Computed values

the aqueous cleavage of the Si-O bond of Si(OSiH3)2(OH)-OSiH3 (a cluster model of SiO2) by H3PO4 with H3O⁺, 3 further explicit waters, etchant at 1 mol/L, its parts already together, associative path
functional: PBE0-D3(BJ)/SMD//B3LYP-D4
remark: this method missed its lab check
maximum Gibbs energy rise from the reactants or any minimum to a later transition state at 25 °C: 77.1 kJ mol⁻¹
lg(k/s⁻¹) per bond from Eyring theory at 25 °C and c(preassociated etchant) = 1 mol/L: -0.7

gas-phase silylation Ni(tmeda)Cl2 + SiH4 → Ni(tmeda)(SiH3)Cl + HCl, tmeda: tetramethylethylenediamine
functional: PW6B95-D3(BJ)//ωB97X-D3(BJ)
remark: not checked against measurements
Δ$_r$H(298 K): 131.1 kJ mol⁻¹

bare TiN(100), etch step *NH2 + *NH → *N + NH3(g) (NH3 forming from NH2 and a neighbouring NH; once the site has reacted with 3 HBr), 1.16 nm² cell
functional: r2SCAN+rVV10
remark: the reference surface relaxed to a lower form; the saddle covers only a later part of the step
nitrogen-hydrogen distance in the transition-state geometry, for the bond that forms: 1.52 Å
N-H separation at the saddle point (bond broken in the reaction): 1.16 Å
N-Ti distance at the transition state, a bond that the reaction breaks, shorter of two: 2.06 Å
N–Ti distance at the saddle point, longer of two bonds broken by the reaction: 3.84 Å
lower bound on the barrier's imaginary frequency along the reaction coordinate at the transition state: 645 cm⁻¹

B diffusion in bulk Rh
functional: r2SCAN+rVV10
remark: the same calculation in r2SCAN missed its lab check
diffusion activation energy Q, including any defect formation: 2.23 eV

Si–Si oxidation reaction between the ClO⁻ anion and the SiHF$_2$–SiH$_3$ molecular cluster model of silicon in water, reactants plus 3 explicit H2O, etchant conc. 1 M, multistep oxidative route
functional: DLPNO-CCSD(T)/CBS//B3LYP-D4 plus ωB97M-V/SMD solvation
remark: this method missed its lab check; no saddle was found, so a constrained structure stands in for it
ΔG‡_TS2 vs. infinitely separated reactants, Si-O formation with Si-O scission, 25 °C: 41.2 kJ mol⁻¹

Q³ α-cristobalite SiO$_2$(101) surface (4.9 SiOH nm⁻²), band of the O-H stretch of OH bonded to Si (one mode per cell) at the reacting site after the step O-H* + MoCl5 → O-MoCl4* + HCl, cell area 1.6 nm²
functional: r2SCAN+rVV10
remark: such values missed their lab check in r2SCAN+rVV10; the product may have lower forms
harm. freq.: 3815 cm⁻¹
anharmonic frequency (Morse estimate): 3629 cm⁻¹
harmonic frequency of the deuterated isotopologue (D replacing H): 2778 cm⁻¹

amorphous Ga-Zn oxide (Ga:Zn = 2:1), O atom (bonded to 2 Ga and 1 Zn; 2.81 Å from the defect) at an O vacancy holding two H (charge 0; as two H on metals; the missing O was bonded to 2 Ga and 2 Zn; nearest metals Zn at 1.7 Å, Ga at 2.0 Å, Ga at 2.2 Å, Zn at 2.4 Å and Zn at 3.5 Å)
functional: DFT-r2SCAN
remark: such values missed their lab check; a learned potential made the glass; the sign means little, as η is near 1
C_Q(¹⁷O): 4.95 MHz
asymmetry parameter η of the electric field gradient tensor: 0.90

hexagonal La$_2$O$_3$, germanium substituting for lanthanum, defect charge of -3
functional: DFT-r2SCAN
remark: such values missed their lab check
initial-state O 1s BE shift vs. pristine bulk (one atom, 2.2 Å from defect center): 0.08 eV
initial-state O 1s BE shift vs. pristine bulk (one atom, 2.4 Å from defect center): 0.41 eV
initial-state O 1s BE shift vs. pristine bulk (one atom, 2.7 Å from defect center): -0.61 eV
initial-state O 1s BE shift vs. pristine bulk (one atom, 3.0 Å from defect center): -0.68 eV
initial-state O 1s BE shift vs. pristine bulk (one atom, 3.3 Å from defect center): -0.55 eV
initial-state chemical shift of the O 1s binding energy with respect to the defect-free host, averaged over 2 atoms located 3.4 Å from the center of the defect: -0.54 eV

reaction AlCpCl2* → AlCl2* + (Cp)* on Al/Cu-terminated θ-CuAl2(101)
functional: r2SCAN+rVV10//rev-vdW-DF2
remark: the same calculation in rev-vdW-DF2 missed its lab check
E$_{TS}$ − E$_{IS}$, with the adsorbed reactant as initial state: 0.46 eV
transition-state energy relative to the gas-phase reactant: -1.34 eV

m-HfO$_2$, barium substituting for hafnium neighboring a vacant oxygen site, charge -3, spin 1/2, on the O site with 3 Hf at a mean 2.08 Å, about C1 symmetry, nucleus: O with 4 Hf at 2.11 to 2.41 Å, 2.41 Å from the atom with the most spin
functional: r2SCAN on HSE06 geometries
¹⁷O quadrupole coupling constant: -0.82 MHz
Voronoi atomic spin population ρ: 0.012 electrons

elementary step Si$_3$H$_8$(ads) + I(ads) → SiH$_3$SiH$_2$SiH$_2$(ads) + HI(ads) on the Si-terminated (110) surface of Mo$_5$Si$_3$
functional: harmonic transition-state theory on optB88-vdW//rev-vdW-DF2
remark: the same calculation in rev-vdW-DF2 missed its lab check on barriers; a bond is so stretched that an adsorbate may be little more than its pieces; only an estimate, as no saddle converged; a reactant or product has no intact minimum
300 °C reverse rate constant per site at unit coverages, log10(k/s⁻¹): 12.0

amorphous mixed oxide of indium, gallium and zinc in the atomic proportions 1:4:1, O atom (bonded to 2 Ga at 1.78 to 1.80 Å), quenched structure 6, no defects
functional: LAK on r2SCAN geometries
remark: such values missed their lab check; a learned potential made the glass
C_Q(¹⁷O): -4.90 MHz

beta-Ga2O3 (C2/m), Ti on Ga's site next to interstitial O, charge 0, spin 1/2, on the Ga site with 6 O at a mean 2.00 Å, about C1 symmetry, nucleus: Ga with 4 O at 1.83 to 1.90 Å, 2.38 Å from the atom with the most spin
functional: r2SCAN on HSE06 geometries
remark: this charge is never the stable one
C$_Q$(⁶⁹Ga): 24.4 MHz
Voronoi atomic spin population ρ: -0.004 electrons

monoclinic ZrO$_2$, chlorine substituting for oxygen neighboring strontium substituting for zirconium, charge -2, spin 1/2, on the O site with 3 Zr at a mean 2.09 Å, about C1 symmetry, nucleus: Zr with 6 O at 2.03 to 2.30 Å and 1 Cl at 2.49 Å, with the most spin
functional: r2SCAN on HSE06 geometries
Voronoi atomic spin population ρ: 0.360 electrons

amorphous indium-gallium oxide (1:1 In:Ga), O atom (of a hydroxyl; neighbours Ga at 1.99 Å (which has 5 O), In at 2.29 Å (6 O); H at 0.971 Å; 0.97 Å from the defect) at interstitial H (charge -1; as a hydroxyl; nearest metals Ga at 2.4 Å, In at 2.5 Å, In at 2.6 Å, Ga at 3.1 Å and In at 3.2 Å)
functional: HSE06 on r2SCAN geometries
remark: such values missed their lab check; a learned potential made the glass; metals trap two of the electrons, and in HSE06 such forms are almost never as stable as charge +1; includes a lasting rearrangement of the glass
C_Q(¹⁷O): -5.64 MHz
asymmetry parameter η of the electric field gradient tensor: 0.47

amorphous indium-gallium oxide (2:1 In:Ga), O atom (bonded to 2 In and 1 Ga; 2.63 Å from the defect) at an O vacancy holding one H (charge -1; as H on metal; the missing O was bonded to 4 In; nearest metals In at 2.0 Å, In at 2.2 Å, In at 2.4 Å, In at 2.6 Å and Ga at 3.4 Å)
functional: DFT-r2SCAN
remark: such values missed their lab check; a learned potential made the glass; it may ionize in a larger cell; metals trap two of the electrons, and in HSE06 such forms are almost never as stable as charge +1; includes a lasting rearrangement of the glass
C_Q(¹⁷O): 4.59 MHz
asymmetry parameter η of the electric field gradient tensor: 0.65

near-interface V_S–F defect in an a-Al$_2$O$_3$/ML MoS$_2$ stack, at a depth of 1.5 Å in single-layer MoS$_2$ from interface 1
functional: HSE06+D3(BJ)
remark: one site in one model; includes a wider rearrangement of the stack; not checked against measurements
binding energy (positive if bound) relative to interstitial F 1.8 Å into the amorphous Al2O3 (Fermi level at the VBM of monolayer MoS2): 2.73 eV
binding energy (positive if bound) relative to interstitial F 1.8 Å into the amorphous Al2O3 (Fermi level at mid-gap of monolayer MoS2): 1.18 eV
binding energy (positive if bound) relative to interstitial F 1.8 Å into the amorphous Al2O3 (Fermi level at the CBM of monolayer MoS2): -0.68 eV

amorphous In-Zn oxide (In:Zn = 2:1), Zn atom (bonded to 4 O; 2.08 Å from the defect) at an O vacancy (charge 0; the missing O was bonded to 2 In and 1 Zn; nearest metals In at 1.5 Å, In at 1.9 Å, Zn at 2.1 Å, Zn at 3.6 Å and In at 3.6 Å)
functional: DFT-r2SCAN
remark: such values missed their lab check; a learned potential made the glass; includes a lasting rearrangement of the glass
QCC C_Q for Zn-67: -20.2 MHz
asymmetry parameter η of the electric field gradient tensor: 0.56

amorphous Ga-Zn oxide (Ga:Zn = 1:5), Zn atom (neighbours O at 1.94, 1.95 and 2.01 Å; H at 1.61 Å; nearest metal Zn at 2.93 Å; 1.61 Å from the defect) at interstitial H (charge -1; as H on metal; nearest metals Zn at 1.6 Å, Ga at 1.7 Å, Ga at 3.1 Å, Zn at 3.2 Å and Zn at 3.4 Å)
functional: DFT-r2SCAN
remark: not checked against measurements; a learned potential made the glass; usually not the lowest form at this charge; without the cell's charged background, about 0.2 eV higher per unit of positive charge; with the core hole its sign may differ
Zn 1s BE shift (initial state only) vs. mean Zn BE of the defect-free film: 0.31 eV
ΔE$_B$(Zn 1s, initial state) with respect to the same site in the defect-free cell: -0.05 eV

α-Al$_2$O$_3$, zinc substituting for aluminum neighboring an interstitial hydrogen atom, spin state with total moment 2 μB for defect charge +2 and 1 μB for defect charge +1
functional: DFT-HSE06
remark: it has rearranged away from the named sites
(2+/+) double donor level above the valence band: 0.39 eV
(2+/+) double donor level below the conduction band: 7.72 eV

Si2N2O (Cmc21), C on N's site next to O on N's site, charge +1, spin 1/2, about C1 symmetry, nucleus: N with 3 Si at 1.69 to 1.74 Å, 2.82 Å from the atom with the most spin
functional: DFT-HSE06
¹⁴N HFC principal value A$_{ii}$ (lowest in magnitude): 5.67 MHz
¹⁴N principal hyperfine coupling constant (middle by magnitude): 5.72 MHz
principal ¹⁴N hyperfine coupling constant of largest magnitude: 10.9 MHz
core-polarization contribution to the ¹⁴N isotropic hyperfine coupling constant: -1.50 MHz

amorphous indium-zinc oxide (1:2 In:Zn), O atom (neighbours Zn at 1.90 Å (which has 4 O), Zn at 1.98 Å (4 O), Zn at 2.22 Å (4 O), In at 2.32 Å (6 O)), quenched structure 7, no defects, broadening of 1 eV, energy axis shifted so the ZnO peak matches experiment
functional: r2SCAN with a full core hole
remark: not checked against measurements; a learned potential made the glass
absolute height of the 1st of 3 peaks in the oxygen K-edge absorption spectrum: 1.23 Mb
O K-edge XAS intensity at the top of peak 2 of 3 (as a cross section): 0.57 Mb
O K-edge XAS peak height (absolute cross section, 3rd of 3 peaks): 0.46 Mb

amorphous InGaZnO4 (cooled at 270 K/ps), In atom (bonded to 5 O; 3.22 Å from the defect) at an O vacancy with one H 3.6 Å away (charge -1; as H on metal; the missing O was bonded to 2 In and 1 Ga; the metals nearest to the vacant site are Zn at 1.5 Å, In at 1.9 Å, Zn at 2.1 Å, Zn at 2.6 Å and Ga at 3.0 Å)
functional: DFT-r2SCAN
remark: such values missed their lab check, which had only other elements; a learned potential made the glass; metals trap two of the electrons, and in HSE06 such forms are almost never as stable as charge +1; includes a lasting rearrangement of the glass
¹¹⁵In nuclear quadrupole coupling constant (C_Q): 174 MHz
asymmetry parameter η of the electric field gradient tensor: 0.45

B diffusion along the Σ7 (321)[-111] symmetric tilt grain boundary in bcc W
functional: DFT-r2SCAN
remark: this method missed its lab check
segregation energy from the energetically most favorable site in bulk tungsten (negative if exothermic): -3.54 eV

zinc-blende GaAs (F$\bar{4}$3m, #216), arsenic-on-gallium antisite defect neighboring an arsenic-on-gallium antisite defect, charge +2, atom: As with 4 As at 2.47 to 2.51 Å, part of the defect
functional: HSE06 ΔSCF on r2SCAN geometries
remark: such values missed their lab check; one k-point can split like atoms by about 0.3 eV; less sure, as charge may have moved towards the hole
binding-energy shift of the As 3d photoemission peak from its position in the defect-free material: 1.65 eV

gaseous ScCl2(NiPr2), name: dichloro(diisopropylamido)scandium
functional: ωB97M-V//ωB97X-D3(BJ)
nitrogen 2p content of the orbital vacated by vertical electron removal: 67 %
hydrogen 1s content of the orbital vacated by vertical electron removal: 9 %
carbon 2p content of the orbital vacated by vertical electron removal: 8 %
scandium 3d content of the orbital vacated by vertical electron removal: 6 %
chlorine 3p content of the orbital vacated by vertical electron removal: 4 %
RMS radius of the orbital vacated by vertical ionization: 1.7 Å

H-covered InP(001)-2×2, reaction Sb2(g) → Sb2* (adsorption of a growth species), one H on each dimer, 1.39 nm² cell
functional: r2SCAN+rVV10
change in the cell's outward dipole (with the molecule adsorbed, from the slab before adsorption): 0.06 e Å

amorphous In-Ga oxide (In:Ga = 1:5), O atom (bonded to 1 In and 2 Ga at 1.86 to 2.09 Å), defect-free, quenched sample 4
functional: r2SCAN with semicore states
remark: such values missed their lab check; a learned potential made the glass
C_Q(¹⁷O): 5.15 MHz

gas-phase ion-pair formation e⁻ + Co(acac)(C4H6) → Co(C4H6)⁺ + acac⁻ + e⁻, acac: acetylacetonato, ligand: butadiene
functional: B2GP-PLYP-D3(BJ)//ωB97X-D3(BJ)
remark: not checked against measurements
thermochemical threshold E$_{th}$(0 K): 7.40 eV

undercoordinated Si atom with three O neighbours near the interface in model 2 of SiO$_2$ on Si(001), 2.6 Å into the amorphous SiO2 from interface 1, total charge +1, reaction: Si-H → bare Si + H on a nearby anion
functional: HISS
remark: one path at one site in one model; the same calculation in HSE06 missed its lab check
transition-state energy relative to the neutral passivated site and a hole at the Si valence-band maximum: 3.95 eV

the aqueous cleavage of the Si-C bond of SiF3-CH2SiH3 (a cluster model of SiC or SiCO) by water (helped by ethylenediamine), 3 further explicit waters, etchant at 1 mol/L, associative path
functional: r2SCAN-D4/SMD//B3LYP-D4
remark: this method missed its lab check
maximum Gibbs energy rise from the reactants or any minimum to a later transition state at 25 °C: 124.8 kJ mol⁻¹
common logarithm of the transition-state theory (TST) rate per bond per second in 1 molar etchant at 25 °C: -9.1

an N vacancy with added F near the interface of Si3N4 on the polar faces of GaN, 5.1 Å into the amorphous Si3N4 from interface 1, the Ga face, (0001), of GaN against Si3N4
functional: DFT-r2SCAN
remark: one site in one model; includes a wider rearrangement of the stack; its rebonding leaves an atom further out short of a bond; not checked against measurements
energy released on binding a free F atom when E$_F$ lies at the top of the GaN valence band: 4.51 eV